non-crystalline In-Ga oxide of metal composition In:Ga = 1:5, Ga atom (with a share of the trapped electrons; neighbours O at 1.86, 1.88 and 1.91 Å; nearest metal Ga at 2.38 Å; 1.92 Å from the defect) at an O vacancy holding one H (charge -1; as H on metal; the missing O was bonded to 3 Ga; nearest metals Ga at 1.4 Å, Ga at 1.9 Å, Ga at 2.0 Å, Ga at 3.2 Å and Ga at 3.5 Å) by r2SCAN meta-GGA (remark: not checked against measurements; a learned potential made the glass; metals trap two of the electrons, and in HSE06 such forms are almost never as stable as charge +1; without the cell's charged background, about 0.2 eV higher per unit of positive charge; with the core hole its sign may differ) -> initial-state Ga 1s core-level binding energy shift relative to the Ga average in the defect-free film -0.45 eV, Ga 1s binding energy shift in the initial-state approximation, relative to the same atom without the defect -0.49 eV
non-crystalline Ga-Zn oxide of metal composition Ga:Zn = 5:1, Ga atom (bonded to 4 O; to 5 O without the defect; 1.82 Å from the defect) at an O vacancy (charge +2; the missing O was bonded to 3 Ga; nearest metals Ga at 1.8 Å, Ga at 2.4 Å, Ga at 2.6 Å, Ga at 2.9 Å and Ga at 3.3 Å) by r2SCAN meta-GGA (remark: not checked against measurements; a learned potential made the glass; includes a lasting rearrangement of the glass; without the cell's charged background, about 0.2 eV higher per unit of positive charge; with the core hole its sign may differ) -> initial-state Ga 1s core-level binding energy shift relative to the Ga average in the defect-free film 0.14 eV, Ga 1s binding energy shift in the initial-state approximation, relative to the same atom without the defect 0.01 eV
non-crystalline Ga-Zn oxide of metal composition Ga:Zn = 2:1, Ga atom (bonded to 4 O and 1 H; to 4 O without the defect; 1.87 Å from the defect) at interstitial H (charge -1; as H on metal; nearest metals Zn at 1.6 Å, Ga at 1.9 Å, Ga at 2.9 Å, Ga at 2.9 Å and Ga at 3.0 Å) by r2SCAN meta-GGA (remark: not checked against measurements; a learned potential made the glass; usually not the lowest form at this charge; without the cell's charged background, about 0.2 eV higher per unit of positive charge; with the core hole its sign may differ) -> initial-state Ga 1s core-level binding energy shift relative to the Ga average in the defect-free film -0.37 eV, Ga 1s binding energy shift in the initial-state approximation, relative to the same atom without the defect -0.22 eV
Ga2O3 (amorphous), Ga atom (bonded to 4 O; 3.34 Å from the defect) (the lower in shift of 2 such) at an O vacancy (charge 0; the missing O was bonded to 3 Ga; nearest metals Ga at 1.4 Å, Ga at 1.5 Å, Ga at 2.3 Å, Ga at 3.3 Å and Ga at 3.3 Å) by r2SCAN meta-GGA (remark: not checked against measurements; a learned potential made the glass; with the core hole its sign may differ) -> initial-state Ga 1s core-level binding energy shift relative to the Ga average in the defect-free film 0.11 eV, Ga 1s binding energy shift in the initial-state approximation, relative to the same atom without the defect -0.01 eV